Fe6Ga4Si5Ge3 [Amm2] | DFT-r2SCAN | mean distance from Ge to its 7 nearest neighbours: 2.482 Å